Calculated properties

Within r2SCAN+U and HSE06, nickel(II) antimonate in P42/mnm is found to have an electronic permittivity of 4.09, an ionic permittivity of 5.85, a refractive index of 2.02, a birefringence of 0.100, a reflectance below the gap of 0.114 and an electronic polarisability of 12.2 Å³ per formula unit. Within r2SCAN and r2SCAN+rVV10, K2AgBi in Cmcm is found to have an electronic permittivity of 7.53, an ionic permittivity of 4.03, a refractive index of 2.74, a birefringence of 0.583, a reflectance below the gap of 0.217 and an electronic polarisability of 22.7 Å³ per formula unit.